formula	symmetry	system	functional	remark	ΔE relative to the ferromagnetic (FM) start [meV per Ni atom]
K$_2$NiPbO$_4$	P2/m, monoclinic	nonmagnetic calculation	r²SCAN	-	1495
Pt$_2$NiZn	Pmmm, orthorhombic	nonmagnetic calculation	LDA (VWN)	doubtful: it includes the strain energy of another functional's geometry	-7.19
ZrNi$_8$	I4/mmm, tetragonal	nonmagnetic calculation	DFT-LDA	doubtful: it includes the strain energy of another functional's geometry	-2.66
Pd$_3$NiAu$_2$	P4/mmm, tetragonal	opposite spins on successive (001) layers	BLYP	doubtful: it includes the strain energy of another functional's geometry	8.03